## SiCl2 adsorbed on the Si-terminated C54 TiSi2(111) surface
detailed balance with unit sticking on rev-vdW-DF2 results
remark: this method missed its lab check on binding energies
lg(k_des/s⁻¹) at T = 200 °C: -3.2
lg(k_des/s⁻¹) at T = 300 °C: 0.2
lg(k_des/s⁻¹) at T = 400 °C: 2.6

## CHCCHCCCHCHO adsorbed on Ru(10-11)
detailed balance with unit sticking on rev-vdW-DF2 results
remark: this method missed its lab check on binding energies
lg(k_des/s⁻¹) at T = 200 °C: -59.9
lg(k_des/s⁻¹) at T = 300 °C: -45.7
lg(k_des/s⁻¹) at T = 400 °C: -35.7